Simulation summary

formula	symmetry	functional	result
Ni4Cu3Ge	Pmma, #51	r²SCAN	average volume of nickel atoms by Bader partitioning 11.0 Å^3; average volume of copper atoms by Bader partitioning 10.7 Å^3; average volume of germanium atoms by Bader partitioning 12.7 Å^3
Ba6MgZn2	Immm, #71	r²SCAN	average volume of barium atoms by Bader partitioning 42.5 Å^3; average volume of magnesium atoms by Bader partitioning 65.1 Å^3; average volume of zinc atoms by Bader partitioning 43.9 Å^3
LaMg2Zn2Sn2	R-3m	r²SCAN	average volume of lanthanum atoms by Bader partitioning 26.2 Å^3; average volume of magnesium atoms by Bader partitioning 6.9 Å^3; average volume of zinc atoms by Bader partitioning 22.1 Å^3; average volume of tin atoms by Bader partitioning 38.0 Å^3
Ag3NbF8	C222	r2SCAN+rVV10	average volume of silver atoms by Bader partitioning 22.6 Å^3; average volume of niobium atoms by Bader partitioning 8.6 Å^3; average volume of fluorine atoms by Bader partitioning 15.9 Å^3
La2MgAg3Al4	P-4m2, #115	r²SCAN	average volume of lanthanum atoms by Bader partitioning 24.0 Å^3; average volume of magnesium atoms by Bader partitioning 7.5 Å^3; average volume of silver atoms by Bader partitioning 30.2 Å^3; average volume of aluminum atoms by Bader partitioning 18.3 Å^3
Ba3MgU2O9	P-3m1, #164	r2SCAN+U	average volume of barium atoms by Bader partitioning 23.5 Å^3; average volume of magnesium atoms by Bader partitioning 4.8 Å^3; average volume of uranium atoms by Bader partitioning 14.7 Å^3; average volume of oxygen atoms by Bader partitioning 14.5 Å^3
LaAgIn2	I4/mmm, #139	r²SCAN	average volume of lanthanum atoms by Bader partitioning 23.0 Å^3; average volume of silver atoms by Bader partitioning 23.1 Å^3; average volume of indium atoms by Bader partitioning 28.0 Å^3
Ca2Pt6GeAs	Pmmn, #59	r²SCAN	average volume of calcium atoms by Bader partitioning 13.7 Å^3; average volume of platinum atoms by Bader partitioning 23.1 Å^3; average volume of germanium atoms by Bader partitioning 14.5 Å^3; average volume of arsenic atoms by Bader partitioning 16.3 Å^3
Y5Ni2Pd	I4/mcm, #140	r²SCAN	average volume of yttrium atoms by Bader partitioning 19.0 Å^3; average volume of nickel atoms by Bader partitioning 26.4 Å^3; average volume of palladium atoms by Bader partitioning 37.8 Å^3
CuNiPdSe4	Imma, #74	r²SCAN	average volume of copper atoms by Bader partitioning 15.3 Å^3; average volume of nickel atoms by Bader partitioning 10.7 Å^3; average volume of palladium atoms by Bader partitioning 15.5 Å^3; average volume of selenium atoms by Bader partitioning 23.6 Å^3
Sr6Ga2N	P21/c, #14	r²SCAN	average volume of strontium atoms by Bader partitioning 25.3 Å^3; average volume of gallium atoms by Bader partitioning 61.2 Å^3; average volume of nitrogen atoms by Bader partitioning 21.6 Å^3
KTlSiSeS2	C2/m, #12	r2SCAN+rVV10	average volume of potassium atoms by Bader partitioning 22.2 Å^3; average volume of thallium atoms by Bader partitioning 31.1 Å^3; average volume of silicon atoms by Bader partitioning 6.5 Å^3; average volume of selenium atoms by Bader partitioning 37.4 Å^3; average volume of sulfur atoms by Bader partitioning 33.7 Å^3
Ba2NiIrIn4	Amm2, #38	r²SCAN	average volume of barium atoms by Bader partitioning 27.9 Å^3; average volume of nickel atoms by Bader partitioning 19.2 Å^3; average volume of iridium atoms by Bader partitioning 27.4 Å^3; average volume of indium atoms by Bader partitioning 26.5 Å^3
Mg2Pt6B	P4/mmm, #123	r²SCAN	average volume of magnesium atoms by Bader partitioning 5.3 Å^3; average volume of platinum atoms by Bader partitioning 19.6 Å^3; average volume of boron atoms by Bader partitioning 4.9 Å^3
SrPtAl4	Cmcm, #63	r²SCAN	average volume of strontium atoms by Bader partitioning 17.9 Å^3; average volume of platinum atoms by Bader partitioning 37.4 Å^3; average volume of aluminum atoms by Bader partitioning 15.9 Å^3
Y2Ga	Pmmn, #59	r²SCAN	average volume of yttrium atoms by Bader partitioning 19.9 Å^3; average volume of gallium atoms by Bader partitioning 36.9 Å^3
Ca3Ni3Ga	Cmcm	r²SCAN	average volume of calcium atoms by Bader partitioning 14.9 Å^3; average volume of nickel atoms by Bader partitioning 23.6 Å^3; average volume of gallium atoms by Bader partitioning 23.2 Å^3
B2 ScCu	-	r²SCAN	average volume of scandium atoms by Bader partitioning 11.6 Å^3; average volume of copper atoms by Bader partitioning 22.3 Å^3
CsGdMnSe3	Cmcm, #63	r2SCAN+rVV10	average volume of cesium atoms by Bader partitioning 38.0 Å^3; average volume of gadolinium atoms by Bader partitioning 17.3 Å^3; average volume of manganese atoms by Bader partitioning 14.4 Å^3; average volume of selenium atoms by Bader partitioning 38.0 Å^3
Ni2MnFe3(PO4)6	R3, #146	r2SCAN+U	average volume of nickel atoms by Bader partitioning 10.2 Å^3; average volume of manganese atoms by Bader partitioning 6.7 Å^3; average volume of iron atoms by Bader partitioning 7.3 Å^3; average volume of phosphorus atoms by Bader partitioning 2.8 Å^3; average volume of oxygen atoms by Bader partitioning 14.7 Å^3
PaCl5	C2/c	r2SCAN+rVV10	average volume of protactinium atoms by Bader partitioning 17.3 Å^3; average volume of chlorine atoms by Bader partitioning 31.3 Å^3
Ca5ScMg6	Immm	r²SCAN	average volume of calcium atoms by Bader partitioning 18.1 Å^3; average volume of scandium atoms by Bader partitioning 23.4 Å^3; average volume of magnesium atoms by Bader partitioning 40.6 Å^3
BeZrTe	Cmmm, #65	r2SCAN+rVV10	average volume of beryllium atoms by Bader partitioning 6.7 Å^3; average volume of zirconium atoms by Bader partitioning 15.8 Å^3; average volume of tellurium atoms by Bader partitioning 40.7 Å^3
Sc4Pt2Ga	R-3m, #166	r²SCAN	average volume of scandium atoms by Bader partitioning 11.8 Å^3; average volume of platinum atoms by Bader partitioning 35.1 Å^3; average volume of gallium atoms by Bader partitioning 21.1 Å^3
La2CeSi2	P4/mbm, #127	r²SCAN	average volume of lanthanum atoms by Bader partitioning 25.7 Å^3; average volume of cerium atoms by Bader partitioning 28.8 Å^3; average volume of silicon atoms by Bader partitioning 28.9 Å^3
LaPuPd2As2O2	P4mm, #99	r²SCAN	average volume of lanthanum atoms by Bader partitioning 19.4 Å^3; average volume of plutonium atoms by Bader partitioning 19.0 Å^3; average volume of palladium atoms by Bader partitioning 18.1 Å^3; average volume of arsenic atoms by Bader partitioning 21.6 Å^3; average volume of oxygen atoms by Bader partitioning 12.8 Å^3
LaAg3	P63/mmc, #194	r²SCAN	average volume of lanthanum atoms by Bader partitioning 23.2 Å^3; average volume of silver atoms by Bader partitioning 23.2 Å^3
Sc2TeS	R3m, #160	r²SCAN	average volume of scandium atoms by Bader partitioning 11.9 Å^3; average volume of tellurium atoms by Bader partitioning 34.7 Å^3; average volume of sulfur atoms by Bader partitioning 26.0 Å^3
GeTaSe4	C2/m, #12	r2SCAN+rVV10	average volume of germanium atoms by Bader partitioning 14.1 Å^3; average volume of tantalum atoms by Bader partitioning 13.3 Å^3; average volume of selenium atoms by Bader partitioning 28.2 Å^3
Li4HoEr3S8	R-3m	r²SCAN	average volume of lithium atoms by Bader partitioning 3.9 Å^3; average volume of holmium atoms by Bader partitioning 14.8 Å^3; average volume of erbium atoms by Bader partitioning 14.4 Å^3; average volume of sulfur atoms by Bader partitioning 30.7 Å^3
Zr4Pt	I4/m	r²SCAN	average volume of zirconium atoms by Bader partitioning 19.5 Å^3; average volume of platinum atoms by Bader partitioning 27.2 Å^3
CaPdPt2Si2	P-3m1	r²SCAN	average volume of calcium atoms by Bader partitioning 13.6 Å^3; average volume of palladium atoms by Bader partitioning 15.0 Å^3; average volume of platinum atoms by Bader partitioning 25.2 Å^3; average volume of silicon atoms by Bader partitioning 12.8 Å^3